First-principles data

We ran PBEsol on Cr2NbVO8 [P2/m] (with the lattice vectors of Ti2NbVO8) and found that its average nearest-neighbor distance ⟨dNN⟩ is 1.946 angstrom and its average distance from the Cr site to its 6 nearest neighbors is 1.973 angstrom. We ran r2SCAN on Ag8In3 [C2/m] (+1.2% shear strain between [100] and [010]) and found that its average nearest-neighbor distance ⟨dNN⟩ is 2.915 angstrom, its minimum first-shell distance around Ag is 2.904 angstrom and its distance from Ag to its farthest first-shell neighbor is 3.046 angstrom. When NaAgTlAlS4 [I-4] (with the lattice vectors of CuAgTlAlS4) is calculated with HSE06, the average nearest-neighbor distance ⟨dNN⟩ is 2.318 angstrom and the average distance from the Na site to its 4 nearest neighbors is 2.542 angstrom. We ran r2SCAN on TaNbMo8 [P4/m] (+1% biaxial strain in the (100) plane, other dimensions held) and found that its average nearest-neighbor distance ⟨dNN⟩ is 2.752 angstrom, its minimum first-shell distance around Ta is 2.787 angstrom and its distance from Ta to its farthest first-shell neighbor is 2.800 angstrom.